DFT results

DFT (PBEsol) gives the band of the O-H stretch of weakly hydrogen-bonded OH bonded to Hf and Si (one mode per cell) at the reacting site after the step Al-O-H* + HfCl4 → Al-O-HfCl3* + HCl (earlier: AlMe3 monomer binds at O-H and loses Me as CH4, then H2O replaces the grafted group's Me with OH, releasing CH4 (twice)) on α-cristobalite SiO2(101) with 4.9 single silanols per nm² (1.6 nm² cell) (remark: the product may have lower forms) a mean bond distance of the stretching bonds of 1.002 Å.